Computed values

- MoTiAl2 in P4/mmm: HISS (remark: doubtful: differences from other cells or methods may come from unequal k-meshes, smearings or other settings) frequency of the lowest Γ-point optical mode (negative values denote imaginary frequencies) 222.6 cm^-1
- SrAg2SnGe in Imm2, orthorhombic: r2SCAN frequency of the lowest Γ-point optical mode (negative values denote imaginary frequencies) 60.92 cm^-1
- Sc2Ge in P4/nmm, tetragonal: PBEsol frequency of the lowest Γ-point optical mode (negative values denote imaginary frequencies) 106.1 cm^-1, phonon contribution to the basal-plane electrical resistivity at room temperature 55.08 μΩ·cm, phonon resistivity ρph parallel to c at room temperature 80.16 μΩ·cm, electron-phonon coupling constant λ 0.300, electronic mean free path ℓ at room temperature 3.724 nm
- CuSiSbS in R3m, rhombohedral: r2SCAN frequency of the lowest Γ-point optical mode (negative values denote imaginary frequencies) 62.85 cm^-1
- pyrite PdSe2, at 4 GPa: PBEsol frequency of the lowest Γ-point optical mode (negative values denote imaginary frequencies) 56.20 cm^-1
- LiAuAl2S4 in I-4: r²SCAN+D3(BJ) frequency of the lowest Γ-point optical mode (negative values denote imaginary frequencies) 24.71 cm^-1, average high-frequency dielectric constant 5.300, direction-averaged n(0) 2.302, ne − no -0.073
- LaCu2Al3 in P6/mmm, hexagonal: r2SCAN frequency of the lowest Γ-point optical mode (negative values denote imaginary frequencies) 101.3 cm^-1
- LaLuS3 in Pnma: PBEsol frequency of the lowest Γ-point optical mode (negative values denote imaginary frequencies) 37.01 cm^-1
- Ti2Zr4B3C in C2: r2SCAN frequency of the lowest Γ-point optical mode (negative values denote imaginary frequencies) 156.5 cm^-1
- Zr2Fe2Al in Immm, +3% uniaxial strain along [100], other dimensions held: HSE12 frequency of the lowest Γ-point optical mode (negative values denote imaginary frequencies) 142.4 cm^-1
- In2BP3 in I-4m2, tetragonal: rev-vdW-DF2 frequency of the lowest Γ-point optical mode (negative values denote imaginary frequencies) 49.58 cm^-1
- CoPdNi2 in P4/mmm, tetragonal: HISS (remark: doubtful: it relaxed to a cell whose proportions differ from the given one's by over 8%) frequency of the lowest Γ-point optical mode (negative values denote imaginary frequencies) 136.6 cm^-1
- Ag2MgGeSe2Te2 in C2, monoclinic, keeping the Ag2CdGeSe2Te2 lattice: SevenNet-0 (machine-learned potential) frequency of the lowest Γ-point optical mode (negative values denote imaginary frequencies) 28.82 cm^-1
- Ir2Si3 in P63/mmc, hexagonal: PET-OMat-S (machine-learned potential) frequency of the lowest Γ-point optical mode (negative values denote imaginary frequencies) 54.95 cm^-1
- Cs3OI in Pm-3m, cubic: SevenNet-0 (machine-learned potential) frequency of the lowest Γ-point optical mode (negative values denote imaginary frequencies) 24.85 cm^-1
- NiPt2Au9 in C2/m, +3% biaxial strain in the (001) plane: r2SCAN frequency of the lowest Γ-point optical mode (negative values denote imaginary frequencies) 43.85 cm^-1
- solid hydrogen peroxide (HO), at 8 GPa: LDA frequency of the lowest Γ-point optical mode (negative values denote imaginary frequencies) 143.6 cm^-1
- CoPtF6 in R-3, rhombohedral, at 3 GPa: SevenNet-0 (machine-learned potential) frequency of the lowest Γ-point optical mode (negative values denote imaginary frequencies) 120.1 cm^-1
- VAu2 in Immm: HSE06 (remark: not the ground state; doubtful: it relaxed to a cell whose proportions differ from the given one's by over 8%) frequency of the lowest Γ-point optical mode (negative values denote imaginary frequencies) 103.7 cm^-1
- CrCo5 in P4/mmm, tetragonal: MEAM (force field) frequency of the lowest Γ-point optical mode (negative values denote imaginary frequencies) 79.81 cm^-1
- V6Mo3MnCr2 in Cmmm, orthorhombic, uniaxially strained by +2.4% along [010]: PET-OMat-S (machine-learned potential) frequency of the lowest Γ-point optical mode (negative values denote imaginary frequencies) 139.1 cm^-1
- SrYF5 in P-1, triclinic: PET-MAD-S 1.6 (machine-learned potential) frequency of the lowest Γ-point optical mode (negative values denote imaginary frequencies) -138.3 cm^-1
- In4Se5S in Pm, monoclinic: HSE06 frequency of the lowest Γ-point optical mode (negative values denote imaginary frequencies) 17.94 cm^-1
- Pd3Ag2AuO6 in P2/m, monoclinic: SevenNet-0 (machine-learned potential) frequency of the lowest Γ-point optical mode (negative values denote imaginary frequencies) 54.23 cm^-1
- Sr6Ca2N4Se in R3m, -0.8% biaxial strain in the (0001) plane: PET-MAD-S 1.6 (machine-learned potential) frequency of the lowest Γ-point optical mode (negative values denote imaginary frequencies) 62.90 cm^-1
- La2MnO4 in I4/mmm, tetragonal: PBEsol (remark: not the ground state) frequency of the lowest Γ-point optical mode (negative values denote imaginary frequencies) 123.7 cm^-1
- YZnPO in R-3m, +4.5% shear strain between [1-100] and [11-20]: r2SCAN frequency of the lowest Γ-point optical mode (negative values denote imaginary frequencies) 85.71 cm^-1
- Sr3Hf3Sb2P4 in P-1, triclinic, keeping the Ba3Hf3Sb2P4 lattice: r2SCAN frequency of the lowest Γ-point optical mode (negative values denote imaginary frequencies) 54.17 cm^-1
- HfIrRhIn in I-4m2, tetragonal: PBEsol frequency of the lowest Γ-point optical mode (negative values denote imaginary frequencies) 121.0 cm^-1, phonon contribution to the basal-plane electrical resistivity at room temperature 49.09 μΩ·cm, phonon resistivity ρph parallel to c at room temperature 3.521 μΩ·cm, electron-phonon coupling constant λ 0.169, electronic mean free path ℓ at room temperature 18.68 nm
- Ti2MoPt in Fm-3m, cubic, keeping the Hf2MoPt lattice: r2SCAN frequency of the lowest Γ-point optical mode (negative values denote imaginary frequencies) 119.6 cm^-1
- RuLiZn2 in Fm-3m, cubic: PET-MAD-S 1.6 (machine-learned potential) frequency of the lowest Γ-point optical mode (negative values denote imaginary frequencies) 172.0 cm^-1
- In2Al2As3Bi in Amm2, orthorhombic: PET-OMAD-S (machine-learned potential) frequency of the lowest Γ-point optical mode (negative values denote imaginary frequencies) 26.66 cm^-1, direction-averaged lattice contribution to the thermal conductivity at room temperature 5.857 W/m-K, isotopically pure lattice thermal conductivity κ_pure at room temperature, averaged over x, y and z 5.860 W/m-K